When cubic NiAl(110)/hexagonal CaIn<sub>2</sub>P<sub>2</sub>(10-10) is calculated with r2SCAN+rVV10, the shortest interfacial contact distance is 2.64 Å and the interface dipole potential is 1.24 eV. We ran r2SCAN+rVV10 with HSE06 band edges on hexagonal SrCuAs(10-10) with a tetragonal AlGaAs<sub>2</sub>(100) [zincblende (110)] overlayer and found that its valence band offset (AlGaAs<sub>2</sub> relative to SrCuAs) is -1.13 eV and its conduction band offset (AlGaAs<sub>2</sub> relative to SrCuAs) is 0.0923 eV.